* B2PAs (space group Pmc21), +2.4% biaxial strain in the (001) plane: LDA computed direct gap Eg,dir 0.937 eV